DFT results

crystal & space group & system & method & result \\
\hline
Sc$_{5}$Sb$_{4}$Bi & Immm, No. 71 & - & DFT (LDA) & D(E) averaged from about 0.4 eV below to about 0.4 eV above E$_{F}$ 0.220 states/eV per atom \\
RuZr$_{2}$Ge$_{2}$(100) slab & P4/mbm, No. 127 & 9.7 Å thick & DFT (PBEsol) & surface energy σ 2.11 J/m^2 \\